| compound | system | method | remark | result |
|---|---|---|---|---|
| reaction Ni(tmeda)Cl$_{2}$* + AlH(CH$_{3}$)$_{2}$* → Ni(tmeda)Cl* + AlH(CH$_{3}$)$_{2}$Cl* on Al-terminated Ni$_{2}$Al$_{3}$(10$\bar{1}$1) | tmeda: tetramethylethylenediamine | RPBE//rev-vdW-DF2 | this method puts whole depositions too far uphill | reaction energy (each species adsorbed separately) -0.59 eV |
| β-PbF$_{2}$ (111) facet | ligand transfer F* + SiHCl(CH3)2 → Cl* + SiHF(CH3)2, which hands Cl to a top Pb atom (originally bonded to 7 F), in-plane supercell area: 1.35 nm2 | rev-vdW-DF2//r2SCAN+rVV10 | not checked against measurements; may include a rearrangement of the surface; other bonds change too | reaction energy (from the separated reactants to the separated products) -0.25 eV; desorption energy of the gaseous product 0.60 eV |